Calculated properties

At the PET-MAD-S 1.6 (machine-learned potential) level, the (110) face of rock salt BaS [Fm-3m, #225] (slab thickness = 9.1 Å) shows a surface energy of 0.72 J/m2.
At the GGA-PBEsol level, the (001) face of TiO2 (titanium oxide) [Pnma, #62] (slab thickness = 4.5 Å) shows a surface energy of 0.80 J/m2. In experiments on TiO2 (rutile, P42/mnm), the mean surface energy is 2.2 J/m² (surface enthalpy).
According to GGA-PBE, the (11-20) face of CdHgZn3S5 (cadmium mercury zinc sulfide) [R3m, #160] (slab thickness = 3.9 Å) (remark: doubtful: it includes the strain energy of another functional's geometry) has a surface energy of 0.29 J/m2.
At the PET-OMAD-S+D3(BJ) (machine-learned potential) level, the (001) face of WMo2Si6 (tungsten molybdenum silicide) [C222, #21] (slab thickness = 19.7 Å) shows a surface energy of 2.73 J/m2.